Calculated properties

Compound & Space group & Theory & Remark & Result \\
\hline
Al2Ge2SrTe3Y2(011) slab & No. 8 & r2SCAN+rVV10 & - & surface energy per unit area 0.70 J/m2 \\
LiMgVO4 & I-4 & r2SCAN+U & - & net magnetic moment μ 0.00 μB per atom \\
orthorhombic MgO6Pb2W & - & r2SCAN+rVV10 & - & modulus of elasticity in shear 64 GPa; Young's modulus 160 GPa \\
K2La4O4Te3 & No. 139 & r2SCAN meta-GGA & - & net magnetic moment μ 0.00 μB per atom \\
Bi13O20 & No. 146 & HSE06 hybrid DFT & - & computed Eg (direct) 2.44 eV \\
H8Si12C4O23F2 & No. 1 & r2SCAN meta-GGA & - & average volume per atom 12.5 Å³/atom \\
MgZrO3 & R-3 & r2SCAN meta-GGA & - & average volume per atom 11.6 Å³/atom \\
CuO2Pd & No. 47 & r2SCAN meta-GGA & - & maximum magnetic moment on an individual atom 0.51 μB; saturation magnetization 0.00 T; Fermi-level spin polarization magnitude 0.00 %; lowest energy among non-FM spin configurations, referenced to FM -32 meV per magnetic atom \\
Ga2Hg5Se8(112) slab & No. 119 & r2SCAN meta-GGA & perhaps lowered by a distortion & surface energy per unit area 0.23 J/m2 \\
FeIr5La4 & No. 53 & r2SCAN meta-GGA & - & average volume per atom 21.8 Å³/atom \\
Ca14Ti13H2O39 & Pm & r2SCAN+U & - & formation enthalpy -3.30 eV atom⁻¹ \\
AlFe2V & No. 164 & r2SCAN meta-GGA & - & B0 236 GPa \\
CsTi4O8 & C2/m & r2SCAN meta-GGA & - & average volume per atom 15.1 Å³/atom \\
SrY3Si4 & Pmmn & DFT (PBEsol) & - & formation enthalpy -0.81 eV atom⁻¹ \\
RbHf3N4 & R3m & DFT (PBEsol) & - & density 10.30 g cm⁻³; decomposition energy ΔEd (compound minus competing phases) 107 meV/atom; density of states at the Fermi level 0.16 per eV per atom \\
PtGeTe & Pca21 & HSE06 hybrid DFT & - & computed Eg (direct) 0.81 eV; computed band gap in the presence of spin-orbit coupling 0.33 eV \\
Tl2Ti5O11 & C2/m & r2SCAN+U+rVV10 & - & average volume per atom 12.7 Å³/atom \\
CLiN2Na & No. 129 & r2SCAN+rVV10 & - & formation enthalpy -0.70 eV atom⁻¹ \\
CdGa4O12Sc2Ti(100) slab & No. 2 & r2SCAN meta-GGA & with the H2O split & ΔE_ads of H2O -0.67 eV \\
O15S2Te3(100) slab & No. 15 & r2SCAN+D4 & - & IP 9.69 eV \\
Al4F30In4MgNi(11-2) slab & No. 2 & band alignment in G0W0 (on r2SCAN's bands) & about 0.9 eV more on a face of like energy & G0W0 ionization potential 12.30 eV; depth of the G0W0 quasiparticle conduction band edge below the vacuum level 6.82 eV \\
As3InSr4Te & No. 55 & r2SCAN+rVV10 & - & average volume per atom 31.8 Å³/atom \\
Pt2Si2U & No. 129 & r2SCAN meta-GGA & - & formation enthalpy -0.97 eV atom⁻¹ \\
CoGa3O10Si2 & No. 18 & r2SCAN meta-GGA & - & net magnetic moment μ 0.00 μB per atom \\